Q: What does TASK on r2SCAN geometries give for SrTiO3 in the cubic Pm-3m structure with 4.17% of the O atoms replaced by Cl (2.1×10²¹ cm⁻³) (without spin-orbit coupling, periodic arrangement of neutral dopant atoms, undoped bulk r2SCAN cell dimensions) (remark: not checked against measurements; forms that distort the whole host were lower)?
A: The carrier group velocity at the Fermi surface divided by that of the pristine host band, corrected for the array's zone folding is 1.01, the band-unfolding weight on the Fermi surface is 91 %, the Cl character of the band at the Fermi surface is 0.9 % and the pre-doping band weight on the replaced atom at E_F is 0.1 %.